Compound & Space group & Functional & Result \\
\hline
Zn6Au6Sr & Immm & r²SCAN & imaginary part of the dielectric constant due to interband transitions at 0.5 eV 104; imaginary part of the dielectric constant due to interband transitions at 0.75 eV 92; imaginary part of the dielectric constant due to interband transitions at 1 eV 70; imaginary part of the dielectric constant due to interband transitions at 1.25 eV 34; imaginary part of the dielectric constant due to interband transitions at 1.5 eV 25; imaginary part of the dielectric constant due to interband transitions at 2 eV 14 \\
ZrSc5P6 & C2/m & r²SCAN & imaginary part of the dielectric constant due to interband transitions at 0.5 eV 1.5; imaginary part of the dielectric constant due to interband transitions at 0.75 eV 3.9; imaginary part of the dielectric constant due to interband transitions at 1 eV 7.7; imaginary part of the dielectric constant due to interband transitions at 1.25 eV 9.7; imaginary part of the dielectric constant due to interband transitions at 1.5 eV 9.8; imaginary part of the dielectric constant due to interband transitions at 2 eV 13 \\
YbMg2Cu9 & P63/mmc & r²SCAN & imaginary part of the dielectric constant due to interband transitions at 0.5 eV 182; imaginary part of the dielectric constant due to interband transitions at 0.75 eV 80; imaginary part of the dielectric constant due to interband transitions at 1 eV 40; imaginary part of the dielectric constant due to interband transitions at 1.25 eV 23; imaginary part of the dielectric constant due to interband transitions at 1.5 eV 13; imaginary part of the dielectric constant due to interband transitions at 2 eV 8.2 \\
Ag6Sr5Ba & Cmmm & r²SCAN & imaginary part of the dielectric constant due to interband transitions at 3 eV 6.9; imaginary part of the dielectric constant due to interband transitions at 5 eV 3.4 \\